Relaxed structures from a DFT study of interstitial Be at the 90° Shockley partial in Si (Fd-3m)

They can include metastable forms and reference structures, such as a clean host or a free molecule. Learned potentials proposed many of the starting structures, and made any amorphous part.

The defect in the dipole's cell (BeSi576, charge +2), relaxed in r2SCAN:
577
Lattice="18.8602 -18.9094 0.0129 21.0645 18.9094 -0.0214 0 0 15.3992" pbc="T T T"
Si 19.642 -16.149 0.02
Si 21.831 -15.348 0.02
Si 15.071 -12.991 0.015
Si 21.738 -12.991 0.013
Si 17.294 -12.201 0.017
Si 23.923 -12.164 0.011
Si 10.55 -9.857 0.016
Si 17.261 -9.836 0.012
Si 23.896 -9.822 0.006
Si 19.488 -9.053 0.01
Si 19.517 -6.692 0.009
Si 8.261 -5.882 0.01
Si 15.071 -5.894 0.004
Si 21.745 -5.904 0.004
Si 28.335 -5.947 0.013
Si 28.366 -3.602 0.012
Si 15.168 -3.529 0.003
Si 21.847 -3.545 0.003
Si 3.683 -2.758 0.021
Si 17.442 -2.755 0.002
Si 17.738 -0.406 0.011
Si 36.695 -0.42 -0.008
Si 1.081 0.398 0.034
Si 20.258 2.748 0.003
Si 34.013 2.726 0.016
Si 7.339 2.789 0.001
Si 13.744 2.894 0.015
Si 29.325 3.442 0.035
Si 22.506 3.546 0.001
Si 15.953 3.604 0.005
Si 36.232 3.552 0.006
Si 29.363 5.84 0.018
Si 16.016 5.939 0.007
Si 22.616 5.904 0.001
Si 18.226 6.708 0.001
Si 24.86 6.681 0.003
Si 31.611 6.651 -0.002
Si 24.894 9.047 0.002
Si 18.251 9.053 0.003
Si 13.846 9.818 0.026
Si 20.458 9.846 -0.003
Si 27.128 9.83 0.013
Si 20.427 12.201 -0.005
Si 27.105 12.205 0.001
Si 16.026 12.925 -0.011
Si 22.634 12.993 -0.005
Si 22.541 15.352 -0.007
Si 18.113 16.129 -0.008
Si 30.584 -2.871 0.122
Si 3.348 -0.399 0.083
Si 7.629 0.427 0.073
Si 13.83 12.155 0.051
Si 13.349 0.612 0.261
Si 31.082 -0.595 0.545
Si 11.135 0.615 1.254
Si 33.362 -0.633 1.736
Si 11.72 -3.423 1.805
Si 10.578 2.866 1.759
Si 16.329 -16.143 1.944
Si 18.53 -15.342 1.946
Si 18.424 -12.986 1.939
Si 25.023 -12.961 1.922
Si 13.903 -12.248 1.94
Si 20.632 -12.198 1.937
Si 13.894 -9.856 1.93
Si 20.596 -9.842 1.932
Si 27.183 -9.825 1.904
Si 16.135 -9.06 1.939
Si 29.404 -9.111 1.924
Si 9.432 -9.037 1.943
Si 22.805 -9.045 1.932
Si 29.386 -6.791 1.927
Si 16.166 -6.684 1.94
Si 22.829 -6.696 1.929
Si 9.436 -6.633 1.93
Si 18.414 -5.907 1.935
Si 25.045 -5.917 1.921
Si 11.688 -5.821 1.869
Si 25.123 -3.566 1.919
Si 4.836 -3.535 1.949
Si 18.517 -3.543 1.938
Si 33.788 -2.929 1.927
Si 20.768 -2.752 1.926
Si 27.341 -2.794 1.932
Si 14.058 -2.7 1.907
Si 21.043 -0.401 1.91
Si 27.568 -0.442 1.872
Si 23.315 0.394 1.857
Si 37.712 0.407 1.921
Si 23.616 2.742 1.914
Si 4.076 2.76 1.935
Si 16.966 2.756 1.934
Si 32.753 3.405 1.935
Si 19.192 3.546 1.93
Si 25.907 3.497 1.908
Si 6.227 3.606 1.905
Si 12.712 3.728 1.92
Si 32.723 5.82 1.923
Si 19.297 5.901 1.927
Si 25.986 5.873 1.917
Si 12.735 6.035 1.929
Si 14.95 6.735 1.933
Si 21.52 6.697 1.925
Si 8.342 6.762 1.861
Si 28.268 9.033 1.936
Si 14.956 9.063 1.944
Si 21.557 9.057 1.925
Si 17.156 9.841 1.929
Si 23.781 9.846 1.924
Si 17.126 12.183 1.928
Si 23.758 12.21 1.923
Si 19.316 12.982 1.923
Si 25.981 13.008 1.926
Si 19.221 15.331 1.915
Si 21.404 16.142 1.916
Si 21.084 18.499 1.929
Si 31.584 -6.057 2.029
Si 31.605 -3.721 2.038
Si 7.059 -2.706 1.956
Si 14.529 -0.373 2.008
Si 4.478 0.414 2.003
Si 16.747 0.402 1.958
Si 30.407 2.68 2.015
Si 28.248 6.633 1.956
Si 6.792 -0.34 2.108
Si 29.748 0.391 2.279
Be 31.321 -1.264 2.701
Si 11.233 -0.342 3.462
Si 34.297 0.36 3.735
Si 9.468 3.68 3.694
Si 26.091 -9.072 3.837
Si 12.778 -9.028 3.847
Si 26.089 -6.742 3.847
Si 12.793 -6.628 3.824
Si 28.309 -3.736 3.832
Si 21.844 -3.552 3.848
Si 24.071 -2.76 3.843
Si 10.66 -2.648 3.753
Si 24.281 -0.407 3.821
Si 36.599 -0.427 3.799
Si 1.103 0.406 3.85
Si 26.497 0.386 3.764
Si 33.996 2.721 3.837
Si 13.685 2.782 3.826
Si 22.52 3.543 3.84
Si 36.224 3.539 3.84
Si 22.628 5.906 3.844
Si 9.449 6.005 3.763
Si 24.874 6.686 3.841
Si 18.241 9.035 3.85
Si 24.911 9.061 3.844
Si 20.419 12.191 3.849
Si 27.148 12.253 3.846
Si 22.624 12.984 3.846
Si 22.523 15.339 3.842
Si 18.126 16.137 3.84
Si 19.65 -16.144 3.871
Si 21.836 -15.341 3.871
Si 15.068 -13.004 3.861
Si 21.735 -12.991 3.862
Si 17.293 -12.211 3.862
Si 23.928 -12.194 3.857
Si 10.548 -9.864 3.863
Si 23.89 -9.851 3.854
Si 17.263 -9.846 3.859
Si 19.489 -9.061 3.857
Si 19.519 -6.701 3.855
Si 28.31 -6.049 3.852
Si 15.055 -5.868 3.863
Si 21.744 -5.907 3.853
Si 8.324 -5.802 3.864
Si 34.838 -3.626 3.894
Si 15.127 -3.492 3.868
Si 8.312 -3.387 3.854
Si 3.658 -2.766 3.865
Si 17.421 -2.742 3.864
Si 3.335 -0.407 3.873
Si 17.722 -0.393 3.919
Si 13.43 0.425 3.9
Si 19.993 0.398 3.868
Si 20.27 2.749 3.851
Si 26.979 2.709 3.869
Si 7.295 2.892 3.856
Si 15.901 3.553 3.855
Si 29.358 5.826 3.909
Si 15.993 5.904 3.857
Si 31.608 6.641 3.857
Si 18.208 6.685 3.851
Si 11.642 6.767 3.85
Si 11.638 9.087 3.858
Si 13.857 9.807 3.877
Si 20.447 9.836 3.851
Si 27.15 9.861 3.853
Si 13.851 12.131 3.92
Si 16.03 12.943 3.865
Si 29.319 3.422 3.972
Si 30.471 -2.926 4.059
Si 7.702 0.602 4.124
Si 29.912 -0.607 4.542
Si 9.906 0.606 5.124
Si 27.649 -0.625 5.512
Si 10.444 2.85 5.627
Si 11.71 -3.433 5.738
Si 33.438 -0.43 5.744
Si 37.706 0.402 5.725
Si 8.357 6.745 5.713
Si 21.11 18.507 5.749
Si 16.306 -16.15 5.792
Si 18.514 -15.353 5.795
Si 18.415 -12.995 5.791
Si 25.023 -12.945 5.795
Si 13.943 -12.203 5.785
Si 20.625 -12.207 5.789
Si 20.587 -9.852 5.785
Si 13.915 -9.827 5.77
Si 27.194 -9.831 5.758
Si 22.796 -9.062 5.778
Si 29.4 -9.07 5.791
Si 9.43 -9.044 5.789
Si 16.152 -9.046 5.781
Si 16.18 -6.68 5.777
Si 22.813 -6.716 5.779
Si 29.397 -6.746 5.803
Si 9.435 -6.643 5.785
Si 31.603 -6.012 5.848
Si 18.425 -5.905 5.779
Si 25.026 -5.95 5.773
Si 11.682 -5.83 5.763
Si 4.821 -3.552 5.781
Si 25.087 -3.615 5.768
Si 18.531 -3.547 5.776
Si 27.308 -2.912 5.762
Si 20.781 -2.751 5.775
Si 33.737 -2.789 5.792
Si 7.029 -2.708 5.771
Si 14.019 -2.695 5.817
Si 21.059 -0.402 5.787
Si 4.317 0.408 5.824
Si 16.589 0.408 5.843
Si 23.296 0.408 5.769
Si 16.954 2.749 5.782
Si 4.08 2.772 5.784
Si 23.596 2.756 5.775
Si 19.188 3.539 5.773
Si 25.869 3.532 5.777
Si 32.861 3.513 5.792
Si 6.237 3.629 5.8
Si 12.658 3.581 5.753
Si 12.703 5.926 5.761
Si 19.296 5.897 5.775
Si 25.971 5.898 5.776
Si 32.785 5.888 5.777
Si 14.915 6.692 5.782
Si 21.522 6.688 5.771
Si 28.227 6.664 5.806
Si 14.939 9.031 5.799
Si 21.557 9.048 5.773
Si 28.26 9.051 5.784
Si 17.147 9.809 5.776
Si 23.782 9.834 5.771
Si 17.129 12.15 5.778
Si 23.754 12.198 5.769
Si 19.312 12.982 5.773
Si 25.974 12.993 5.77
Si 19.225 15.339 5.773
Si 21.411 16.145 5.768
Si 31.626 -3.688 5.927
Si 6.526 -0.374 5.884
Si 14.266 -0.334 5.945
Si 30.635 2.684 5.88
Si 31.258 0.381 6.184
Si 9.812 -0.374 7.31
Si 26.768 0.342 7.541
Si 10.409 -2.681 7.596
Si 24.444 -0.413 7.632
Si 34.53 0.382 7.63
Si 9.464 3.674 7.586
Si 9.441 5.996 7.64
Si 19.644 -16.148 7.721
Si 21.831 -15.347 7.72
Si 15.075 -12.99 7.716
Si 21.738 -12.991 7.714
Si 17.297 -12.198 7.717
Si 23.924 -12.163 7.711
Si 10.551 -9.859 7.716
Si 17.263 -9.834 7.712
Si 23.897 -9.822 7.707
Si 19.489 -9.051 7.71
Si 12.787 -9.049 7.697
Si 26.105 -9.044 7.683
Si 12.815 -6.664 7.674
Si 19.518 -6.691 7.709
Si 26.124 -6.704 7.698
Si 8.26 -5.882 7.71
Si 15.071 -5.895 7.704
Si 21.747 -5.903 7.705
Si 28.336 -5.94 7.721
Si 28.388 -3.597 7.728
Si 34.826 -3.64 7.695
Si 8.185 -3.509 7.699
Si 15.169 -3.529 7.702
Si 21.853 -3.545 7.701
Si 3.683 -2.757 7.721
Si 17.443 -2.755 7.702
Si 24.091 -2.755 7.693
Si 17.738 -0.406 7.71
Si 36.734 -0.412 7.678
Si 1.083 0.398 7.737
Si 19.976 0.399 7.691
Si 20.258 2.748 7.702
Si 27.023 2.7 7.66
Si 34.022 2.715 7.72
Si 7.339 2.789 7.701
Si 13.744 2.893 7.715
Si 29.329 3.436 7.739
Si 22.507 3.546 7.701
Si 15.953 3.604 7.704
Si 36.231 3.556 7.708
Si 29.364 5.834 7.716
Si 16.016 5.939 7.707
Si 22.617 5.904 7.701
Si 31.61 6.649 7.699
Si 11.645 6.736 7.68
Si 18.226 6.708 7.701
Si 24.86 6.68 7.703
Si 24.894 9.047 7.701
Si 11.644 9.059 7.688
Si 18.251 9.053 7.705
Si 13.849 9.82 7.723
Si 20.458 9.846 7.698
Si 27.129 9.829 7.711
Si 20.427 12.201 7.699
Si 27.105 12.205 7.7
Si 16.026 12.935 7.691
Si 22.634 12.994 7.696
Si 22.541 15.352 7.695
Si 18.117 16.134 7.695
Si 3.349 -0.399 7.783
Si 7.627 0.427 7.774
Si 13.833 12.153 7.762
Si 30.595 -2.853 7.858
Si 13.349 0.612 7.961
Si 31.136 -0.614 8.363
Si 11.135 0.616 8.953
Si 33.338 -0.608 9.371
Si 11.72 -3.423 9.505
Si 10.578 2.866 9.458
Si 16.328 -16.142 9.645
Si 18.529 -15.342 9.646
Si 18.425 -12.986 9.639
Si 25.023 -12.962 9.622
Si 13.9 -12.249 9.638
Si 20.632 -12.197 9.637
Si 13.894 -9.857 9.629
Si 20.597 -9.842 9.632
Si 27.185 -9.824 9.604
Si 16.135 -9.06 9.638
Si 29.403 -9.103 9.623
Si 9.432 -9.038 9.642
Si 22.805 -9.044 9.632
Si 29.4 -6.784 9.629
Si 16.167 -6.684 9.639
Si 22.831 -6.694 9.629
Si 9.436 -6.634 9.629
Si 18.414 -5.906 9.635
Si 25.046 -5.913 9.622
Si 11.688 -5.822 9.568
Si 25.137 -3.562 9.622
Si 4.835 -3.535 9.65
Si 18.519 -3.543 9.636
Si 33.753 -2.897 9.627
Si 20.772 -2.752 9.624
Si 27.352 -2.787 9.648
Si 14.058 -2.7 9.606
Si 21.045 -0.401 9.608
Si 27.605 -0.431 9.579
Si 23.316 0.392 9.559
Si 37.714 0.408 9.627
Si 23.618 2.741 9.613
Si 4.075 2.76 9.636
Si 16.966 2.756 9.634
Si 32.734 3.395 9.631
Si 19.193 3.546 9.63
Si 25.909 3.494 9.609
Si 6.226 3.606 9.605
Si 12.712 3.728 9.619
Si 32.723 5.809 9.62
Si 19.298 5.9 9.627
Si 25.988 5.871 9.616
Si 12.735 6.036 9.628
Si 14.949 6.737 9.632
Si 21.521 6.697 9.625
Si 8.341 6.763 9.56
Si 28.268 9.033 9.634
Si 14.956 9.064 9.644
Si 21.557 9.057 9.626
Si 17.155 9.843 9.628
Si 23.781 9.846 9.624
Si 17.124 12.185 9.628
Si 23.758 12.21 9.624
Si 19.314 12.986 9.624
Si 25.981 13.008 9.626
Si 19.22 15.336 9.619
Si 21.403 16.143 9.619
Si 21.083 18.501 9.634
Si 31.591 -6.019 9.72
Si 7.058 -2.706 9.657
Si 14.529 -0.373 9.708
Si 4.473 0.413 9.707
Si 16.747 0.402 9.658
Si 30.387 2.654 9.723
Si 28.248 6.633 9.653
Si 31.584 -3.696 9.782
Si 6.788 -0.34 9.809
Si 29.797 0.352 10.001
Si 11.234 -0.341 11.161
Si 34.255 0.345 11.381
Si 9.468 3.681 11.393
Si 26.087 -9.075 11.536
Si 12.778 -9.027 11.546
Si 26.088 -6.748 11.545
Si 12.793 -6.628 11.524
Si 28.303 -6.048 11.546
Si 21.846 -3.552 11.547
Si 24.072 -2.76 11.541
Si 10.66 -2.648 11.453
Si 24.29 -0.406 11.519
Si 36.565 -0.419 11.493
Si 26.504 0.375 11.467
Si 33.99 2.712 11.527
Si 13.685 2.782 11.525
Si 22.522 3.541 11.539
Si 36.214 3.538 11.537
Si 22.629 5.905 11.544
Si 9.449 6.005 11.462
Si 24.874 6.685 11.539
Si 11.642 6.768 11.549
Si 18.24 9.035 11.549
Si 24.912 9.061 11.543
Si 20.417 12.192 11.549
Si 27.149 12.253 11.546
Si 22.623 12.984 11.547
Si 22.523 15.341 11.543
Si 18.114 16.145 11.539
Si 19.647 -16.146 11.572
Si 21.833 -15.343 11.572
Si 15.067 -13.006 11.558
Si 21.733 -12.993 11.562
Si 17.291 -12.211 11.561
Si 23.926 -12.197 11.556
Si 10.549 -9.864 11.562
Si 23.888 -9.854 11.553
Si 17.263 -9.847 11.558
Si 19.488 -9.06 11.556
Si 19.519 -6.701 11.554
Si 15.055 -5.868 11.562
Si 21.744 -5.906 11.552
Si 8.324 -5.802 11.563
Si 28.328 -3.742 11.55
Si 34.827 -3.618 11.572
Si 15.128 -3.491 11.567
Si 8.312 -3.387 11.554
Si 3.657 -2.767 11.566
Si 17.423 -2.742 11.562
Si 3.328 -0.408 11.578
Si 17.723 -0.393 11.618
Si 1.092 0.404 11.559
Si 13.431 0.425 11.599
Si 19.995 0.397 11.568
Si 20.271 2.748 11.551
Si 26.98 2.702 11.569
Si 7.294 2.891 11.556
Si 15.901 3.554 11.555
Si 29.356 5.833 11.609
Si 15.992 5.906 11.557
Si 31.608 6.641 11.552
Si 18.208 6.686 11.55
Si 11.638 9.088 11.555
Si 13.855 9.81 11.576
Si 20.447 9.836 11.551
Si 27.151 9.861 11.552
Si 13.845 12.133 11.606
Si 16.022 12.949 11.561
Si 30.459 -2.874 11.706
Si 29.311 3.435 11.66
Si 7.702 0.602 11.824
Si 29.889 -0.628 12.197
Si 9.906 0.606 12.823
Si 27.687 -0.616 13.21
Si 10.445 2.85 13.326
Si 11.711 -3.433 13.438
Si 27.292 -2.898 13.449
Si 33.418 -0.447 13.414
Si 37.67 0.396 13.425
Si 8.356 6.744 13.412
Si 16.3 -16.152 13.488
Si 18.51 -15.356 13.494
Si 18.412 -12.997 13.49
Si 25.022 -12.947 13.495
Si 13.945 -12.2 13.482
Si 20.622 -12.209 13.488
Si 20.585 -9.853 13.485
Si 13.916 -9.825 13.47
Si 27.192 -9.833 13.456
Si 22.794 -9.063 13.477
Si 29.398 -9.074 13.489
Si 9.43 -9.044 13.488
Si 16.152 -9.045 13.48
Si 29.393 -6.752 13.492
Si 16.181 -6.679 13.476
Si 22.812 -6.717 13.478
Si 9.435 -6.643 13.485
Si 31.597 -6.013 13.538
Si 18.425 -5.905 13.478
Si 25.023 -5.948 13.469
Si 11.682 -5.829 13.462
Si 4.821 -3.552 13.481
Si 25.083 -3.613 13.47
Si 18.531 -3.547 13.476
Si 20.78 -2.751 13.473
Si 33.71 -2.807 13.474
Si 7.029 -2.709 13.471
Si 14.019 -2.694 13.516
Si 21.061 -0.402 13.486
Si 4.318 0.407 13.525
Si 16.589 0.408 13.542
Si 23.298 0.406 13.464
Si 16.954 2.75 13.481
Si 4.079 2.772 13.483
Si 23.597 2.755 13.475
Si 19.188 3.539 13.473
Si 25.869 3.533 13.472
Si 32.862 3.523 13.48
Si 6.236 3.628 13.5
Si 12.658 3.581 13.452
Si 12.703 5.926 13.459
Si 19.296 5.897 13.474
Si 25.971 5.898 13.476
Si 32.787 5.895 13.473
Si 14.914 6.693 13.483
Si 21.523 6.687 13.47
Si 28.226 6.668 13.504
Si 14.938 9.034 13.497
Si 21.557 9.047 13.471
Si 28.259 9.054 13.485
Si 17.146 9.81 13.475
Si 23.782 9.833 13.47
Si 17.126 12.151 13.469
Si 23.754 12.198 13.468
Si 19.308 12.985 13.473
Si 25.974 12.993 13.469
Si 19.221 15.342 13.465
Si 21.407 16.146 13.469
Si 21.086 18.506 13.457
Si 31.586 -3.69 13.567
Si 6.526 -0.375 13.584
Si 14.266 -0.334 13.645
Si 30.631 2.718 13.569
Si 31.24 0.415 13.776
Si 9.813 -0.374 15.009
Si 26.767 0.341 15.218
Si 10.41 -2.681 15.295
Si 24.444 -0.412 15.333
Si 34.475 0.385 15.312
Si 9.464 3.673 15.286
Si 9.441 5.995 15.339
Si 12.787 -9.048 15.396
Si 26.105 -9.045 15.381
Si 12.815 -6.663 15.374
Si 26.119 -6.705 15.394
Si 34.825 -3.652 15.364
Si 8.186 -3.509 15.398
Si 24.081 -2.753 15.389
Si 19.976 0.399 15.39
Si 27.019 2.7 15.36
Si 11.646 6.734 15.38
Si 11.642 9.056 15.385
